formula	symmetry	system	theory	remark	result
Ni₃CoGe₄	Pm, monoclinic	-3.6% biaxial strain parallel to (001)	DFT-PBEsol	-	electronic density of states near the Fermi level (within about 0.2 eV) 0.338 states/eV per atom; strain energy 27.79 meV per atom; avg. in-plane stress (+ = tension) -9.693 GPa
PtTeSe	P3m1	-	DFT-PBEsol	-	electronic density of states near the Fermi level (within about 0.2 eV) 0.342 states/eV per atom; Fermi velocity averaged over the Fermi surface 5.457 10⁵ m/s
TaP	P-6m2	-	PW91	-	electronic density of states near the Fermi level (within about 0.2 eV) 0.158 states/eV per atom
WNbS₃Te	P3m1, trigonal	(0001) in-plane biaxial strain of +3%, no out-of-plane cell relaxation	DFT (LDA)	-	electronic density of states near the Fermi level (within about 0.2 eV) 0.766 states/eV per atom
MgCu2-type TiBe₂	-	at a pressure of 9 GPa	RPBE	-	electronic density of states near the Fermi level (within about 0.2 eV) 0.414 states/eV per atom; electron spin polarization in an energy window around EF 24.01 %; maximum local spin moment 0.985 Bohr magnetons
Sn₂LaBaO₆	R32, rhombohedral	-	DFT-PBE	-	electronic density of states near the Fermi level (within about 0.2 eV) 0.107 states/eV per atom
Mn₂SrAs₂	P3̄m1, trigonal	+1.6% biaxial strain parallel to (0001)	DFT-PBEsol	doubtful	electronic density of states near the Fermi level (within about 0.2 eV) 0.195 states/eV per atom
Hf2TiSe4Te2	P3m1	-	DFT (LDA)	doubtful	electronic density of states near the Fermi level (within about 0.2 eV) 0.226 states/eV per atom
CrTiCSi	R3m, rhombohedral	-1.5% uniaxial deformation along [0001]	rSCAN	-	electronic density of states near the Fermi level (within about 0.2 eV) 0.864 states/eV per atom; Fermi velocity averaged over the Fermi surface 2.387 10⁵ m/s
L12-ordered Pd₃Ni	-	-	rev-vdW-DF2	-	electronic density of states near the Fermi level (within about 0.2 eV) 1.811 states/eV per atom; Fermi velocity averaged over the Fermi surface 2.565 10⁵ m/s; electron spin polarization in an energy window around EF -52.77 %; arithmetic mean of the Voigt and Reuss shear moduli 61.04 GPa; Young's modulus E in the Hill approximation 165.1 GPa; elastic modulus C11 235.1 GPa
NiPtGeSi	P4mm, tetragonal	(010) in-plane biaxial strain of +4.5%, no out-of-plane cell relaxation	DFT-PBE	-	electronic density of states near the Fermi level (within about 0.2 eV) 0.340 states/eV per atom; strain energy 52.99 meV per atom; avg. in-plane stress (+ = tension) 11.75 GPa
ordered W₀.₄Mo₀.₆	C2/m, monoclinic	+2% strain along [001], no Poisson relaxation	DFT-PBE	-	electronic density of states near the Fermi level (within about 0.2 eV) 0.578 states/eV per atom; strain energy 7.774 meV per atom; uniaxial stress σ (positive in tension) 7.797 GPa
Sn₂Ag₅Nb	Pmm2, orthorhombic	-	DFT (LDA)	-	electronic density of states near the Fermi level (within about 0.2 eV) 0.546 states/eV per atom
Al₂TaSc	Pmn2₁, orthorhombic	(001) in-plane biaxial strain of +2%, no out-of-plane cell relaxation	DFT-PBE	-	electronic density of states near the Fermi level (within about 0.2 eV) 0.637 states/eV per atom
Sn₂In₃CuAg₂	Pm, monoclinic	sheared by +1.5% between the [010] and [100] axes	DFT-PBE	-	electronic density of states near the Fermi level (within about 0.2 eV) 0.377 states/eV per atom; strain energy 0.065 meV per atom; shearing stress 0.086 GPa
Cu₂AuAsSe₃S	Cm, monoclinic	+3% uniaxial deformation along [001]	PBEsol+D3(BJ)	-	electronic density of states near the Fermi level (within about 0.2 eV) 0.566 states/eV per atom
NbTiC₂	R3̄m, rhombohedral	-	DFT-PBEsol	-	electronic density of states near the Fermi level (within about 0.2 eV) 0.311 states/eV per atom
cubic perovskite MoBaO₃	Pm3̄m, cubic	at a pressure of 2 GPa	DFT-r2SCAN	-	electronic density of states near the Fermi level (within about 0.2 eV) 0.375 states/eV per atom
TlHgGd	P6₃/mmc, hexagonal	-	DFT-PBE	doubtful	electronic density of states near the Fermi level (within about 0.2 eV) 1.136 states/eV per atom; electron spin polarization in an energy window around EF -39.22 %
InLaSb	I4₁md, tetragonal	keeping the LaInBi lattice	revPBE	-	electronic density of states near the Fermi level (within about 0.2 eV) 0.483 states/eV per atom
TiWSe₄	P6̄m2, hexagonal	-	DFT-PBEsol	-	electronic density of states near the Fermi level (within about 0.2 eV) 0.238 states/eV per atom
NbMoTiVSi4	Pmm2	+2.4% biaxial strain in the (010) plane	DFT-PBEsol	-	electronic density of states near the Fermi level (within about 0.2 eV) 0.609 states/eV per atom; strain energy 9.689 meV per atom; avg. in-plane stress (+ = tension) 4.125 GPa
VTaC₂	P4/mmm, tetragonal	-	DFT-r2SCAN	-	electronic density of states near the Fermi level (within about 0.2 eV) 0.484 states/eV per atom; Fermi velocity averaged over the Fermi surface 5.420 10⁵ m/s; arithmetic mean of the Voigt and Reuss shear moduli 224.0 GPa; Young's modulus E in the Hill approximation 545.7 GPa; elastic modulus C11 620.4 GPa; elastic modulus C12 206.1 GPa
eta-InCu₂	P6₃/mmc, hexagonal	keeping the Ni₂In lattice	DFT-r2SCAN	-	electronic density of states near the Fermi level (within about 0.2 eV) 0.165 states/eV per atom